DFT results

1. Ba2Zn4Bi3P [C222]: MACE-MPA-0 (machine-learned potential) (remark: doubtful: it relaxed to a cell whose proportions differ from the given one's by over 8%) polycrystalline transverse sound velocity 1.214 km s⁻¹, θ_D from the mean sound velocity 136.5 K
2. Y2Cu2GeSn [P-6m2], using the La2Cu2GeSn cell parameters: LDA D(E) averaged from about 0.2 eV below to about 0.2 eV above E_F 0.477 states/eV per atom
3. Rh5Ru [P4/mmm]: PET-OMAD-S (machine-learned potential) min. optical phonon freq. at Γ (imag. as negative) 100.5 cm⁻¹
4. CaNiCu [Imma]: PBEsol cell volume per atom 15.5 Å³ per atom
5. SrCo2Sn2 [I4/mmm]: r²SCAN cell volume per atom 20.9 Å³ per atom
6. TaCoGe [P4/nmm], uniaxial strain ∥ [001]: +1.5%, transverse dimensions constant: PBEsol min. optical phonon freq. at Γ (imag. as negative) 90.92 cm⁻¹
7. MoRh [P4/mmm]: PBEsol min. optical phonon freq. at Γ (imag. as negative) 152.1 cm⁻¹, phonon-limited basal-plane resistivity at room temperature 6.327 μΩ·cm, phonon contribution to the c-axis resistivity at room temperature 6.164 μΩ·cm, e-ph coupling constant 0.338, mean free path of electrons at room temperature 13.56 nm
8. Ti2MoCu [P4/mmm], using the Ti2MoAl cell parameters: PBEsol electron-phonon resistivity at 300 K 33.4 μΩ·cm
9. TiGeO4 [Cmmm], under uniaxial strain of +0.75% in the [001] direction: rigid-ion Morse (force field) cell volume per atom 10.0 Å³ per atom
10. akimotoite (magnesium metasilicate) [R-3]: M06 calculated lowest direct bandgap 9.301 eV [experiment: MgSiO3 (enstatite, Pbca): band gap 8.8 eV (300 K, normal-incidence specular reflectance)]
11. platinum monosulfide [P4_2/mmc], +1.5% [001]/[100] shear strain: r²SCAN mean nearest-neighbor separation 2.320 angstrom, shortest center-to-vertex distance in the Pt coordination polyhedron 2.320 angstrom, longest Pt–neighbour distance in the first coordination sphere 2.324 angstrom
12. In4GaN5 [I-4]: PET-OMat-S (machine-learned potential) G_VRH 63.26 GPa, VRH Young's modulus 162.7 GPa, C11 194.8 GPa, C12 82.69 GPa, C13 101.9 GPa, C33 177.4 GPa